Crystal, Case, Theory, Remark, Shortest pseudocubic lattice parameter [Å], b_pc (a_pc ≤ b_pc ≤ c_pc) [Å], Length of the longest pseudocubic cell edge [Å]
polar Pca2₁ ZrO2 containing Ba on 3.12% of cation sites together with compensating O-site vacancies on 1.56% of O sites, "film constrained in plane to the (111) net of the polar phase, biaxially strained by -3%, own lowest-energy orientation, alloy modeled by one Zr31BaO63 SQS", DFT-r2SCAN, not checked against measurements, 5.023, 5.073, 5.237